DFT results

MoOF adsorbed on Mo(111)
functional: detailed balance with unit sticking on optB88-vdW//rev-vdW-DF2
remark: the same calculation in rev-vdW-DF2 missed its lab check on binding energies
log10 of the desorption rate constant in s⁻¹ (200 °C): -49.3
log10 of the desorption rate constant in s⁻¹ (300 °C): -37.5
log10 of the desorption rate constant in s⁻¹ (400 °C): -29.2